Simulation summary

Q: What does HSE06 give for the (110) surface plane of Al4ScY5 in P4/mmm, tetragonal (thickness t = 7.5 Å)?
A: The density of states within about 0.2 eV of the Fermi level is 0.827 states/eV per atom.

Task: estimate the PET-OMat-S (machine-learned potential) result for YPt2Ge in P63/mmc.
Answer: bulk modulus 136 GPa

Task: estimate the LDA result for the (11-20) surface of SrPdGa2 in R-3m (6.5 Å film).
Answer: work function 3.50 eV

Q: What does HSE06 give for Al5Ti in C2/m, monoclinic?
A: The theoretical band gap is 0.00 eV.

Task: estimate the PET-MAD-S 1.6 (machine-learned potential) result for Au2GaLaSi in P4/nmm, tetragonal.
Answer: elastic constant C44 55.56 GPa, Poisson's ratio (Hill average) 0.315, longitudinal speed of sound in a polycrystal 3.909 km/s, transverse speed of sound in a polycrystal 2.033 km/s and elastic Debye temperature 249.6 K

Q: What does HSE06 give for the (001) surface plane of Mo2Nb in I4/mmm, tetragonal (thickness t = 4.8 Å)?
A: The theoretical band gap is 0.00 eV.

Task: estimate the RS-DDH result for Cu substituting for Mn in FrMnF3 in Pm-3m (1 in 6).
Answer: theoretical widest gap near the Fermi level 3.814 eV, theoretical gap between filled and empty levels 3.814 eV, net spin moment of the cell 4 μB and largest spin moment on one atom 4.534 μB

Task: estimate the HSE06 result for a substitutional boron impurity at the nitrogen site (B_N) (site 2 of 3) in CN3Ti3V in R3m, rhombohedral (substituted fraction x = 1/12).
Answer: density of states within about 0.4 eV of the Fermi level 0.320 states/eV per atom

Q: What does r2SCAN+rVV10 give for a neutral mercury vacancy defect (VHg) (site 2 of 3) in Hg3Se2Te4Zn3 in Cm, monoclinic (36-atom host supercell, chemical potentials taken from the elemental phases)?
A: The formation energy is 0.97 eV.

Task: estimate the r2SCAN+D3(BJ) result for an isolated sheet of MoS2Se2Ta in Pmc21, orthorhombic (2 monolayers).
Answer: mean distance to the nearest neighbour 2.463 Å, height between the outermost atoms 9.767 Å and mean spacing of the layers 6.351 Å

Q: What does HSE06 give for a (100)-oriented film of AlCaZn (ca. 9 Å thick, in the ordered crystal's own setting, outermost Al sites occupied by Mg) (remark: doubtful: this k-mesh is coarse for a metal)?
A: The work function is 3.71 eV.

Task: estimate the r²SCAN result for a substitutional platinum impurity at the cobalt site (PtCo) in Co2HfSi2 in I4/mmm, tetragonal (substituted fraction x = 1/10).
Answer: density of states within about 0.4 eV of the Fermi level 0.480 states/eV per atom